DFT results

Crystal, Symmetry, Theory, Heat of formation [eV atom⁻¹]
Ba8PtAu4, #166, r2SCAN, -0.65
ScHf2NiCu2Al3, Amm2, r2SCAN, -0.54
C12H10F13IN2S, #2, r2SCAN+rVV10, -0.83
Sc12Co6Pt, #204, r2SCAN, -0.26